First-principles data

AsBiNi2PSb (space group P2_1)
functional: HSE06
remark: doubtful: it includes the strain energy of another functional's geometry
energy relative to the composition-weighted average of Ni2BiSbAs2 and Ni2BiSbP2 in their P21 forms: 12.22 meV atom⁻¹

Ni4Bi2Sb2AsP3 (space group P1)
functional: MS-PBEl
remark: doubtful: it includes the strain energy of another functional's geometry
energy relative to the composition-weighted average of Ni2BiSbAs2 and Ni2BiSbP2 in their P21 forms: 6.374 meV atom⁻¹

As3Bi2Ni4PSb2 (space group P1)
functional: HSE06
remark: doubtful: it includes the strain energy of another functional's geometry
energy relative to the composition-weighted average of Ni2BiSbAs2 and Ni2BiSbP2 in their P21 forms: 1.097 meV atom⁻¹